Simulation summary

| crystal | symmetry | method | VB1–VB2 splitting [eV] |
|---|---|---|---|
| double perovskite Cs2NaScCl6 | Fm-3m | r²SCAN+rVV10 | 0.00 |
| La2H4Po | R-3m, #166 | r2SCAN | 0.00 |
| Ba2ZnSb2 | Ibam | r²SCAN+rVV10 | 0.00 |
| Ba3AlS4Br | Pnma, #62 | r²SCAN+rVV10 | 0.00 |
| (NH4)2Nd2(CO3)(C2O4)3·2H2O | P-1, #2 | r²SCAN+rVV10 | 0.23 |
| ditellurium bromide (Te2Br) | Pnma, #62 | r²SCAN+rVV10 | 0.00 |
| RbAgLaBr5 | C2/c, #15 | r²SCAN+rVV10 | 0.04 |
| CsLiY2S4 | Cmcm, #63 | r²SCAN+rVV10 | 0.00 |
| CsRbS | P4/nmm, #129 | r²SCAN+rVV10 | 0.00 |
| Tl2PbPo2 | R-3m, #166 | r²SCAN+rVV10 | 0.60 |
| Ba2Y(BO3)2Cl | P21/m, #11 | r2SCAN | 0.03 |
| C13H10BrN3 | P21, #4 | r²SCAN+rVV10 | 0.00 |
| Li3Mg2SbO6 | C2/m | r2SCAN | 0.05 |
| K6CdBr8 | Fm-3m, #225 | r²SCAN+rVV10 | 0.00 |
| NaTlAl2Cl8 | R-3 | r²SCAN+rVV10 | 0.00 |
| Zn4V2O9 | P-3c1, #165 | r2SCAN | 0.00 |